| Crystal | Case | Functional | Tensile stress at 30% strain [GPa] |
|---|---|---|---|
| perfect crystal of fluorite CoSi2 | pulled normal to (111) at 0 K with the lateral lattice held and no shear, in its smallest cell, which allows no slip, tension positive | PBEsol | 27.9 |